Calculations on the reactant complex of the gas-phase oxidative addition Ir(EtCp) + HBr → IrH(EtCp)Br (in the S = 1 spin state) with r²SCAN-D4//ωB97X-D3(BJ) (remark: not checked against measurements; strong spin-orbit coupling is left out) yield a H_rel (298 K, separated reactants as zero) of -99.0 kJ mol⁻¹.
With ωB97M-V//ωB97X-D3(BJ), we obtain for the WOF₄···PH₃ precursor complex on the gas-phase protolysis pathway to WO(PH₂)F₃ + HF (multiplicity: singlet) (remark: not checked against measurements) a H_rel (298 K, separated reactants as zero) of -42.8 kJ mol⁻¹.
Calculations on the reactant complex of the gas-phase protolysis Ta((CH3)3CN)(N(CH3)2)3 + N2H4 → Ta((CH3)3CN)(N(CH3)2)2(NH2NH) + HN(CH3)2 (multiplicity: singlet) with r²SCAN-D4//ωB97X-D3(BJ) (remark: not checked against measurements) yield a H_rel (298 K, separated reactants as zero) of -46.6 kJ mol⁻¹.
Calculations on the product complex of the gas-phase abstraction MoH2(EtCp)2 + H → MoH(EtCp)2 + H2 (calculated as a doublet) with PW6B95-D3(BJ)//ωB97X-D3(BJ) (remark: not checked against measurements) yield a H_rel (298 K, separated reactants as zero) of -155.1 kJ mol⁻¹.